First-principles data

Cs3La3Te2S4 [P1] was studied in HSE06 (remark: doubtful: it includes the strain energy of another functional's geometry), where its enthalpy of mixing ΔH_mix from the R3m end members CsLaTe2 and CsLaS2 equals 27.47 meV per atom.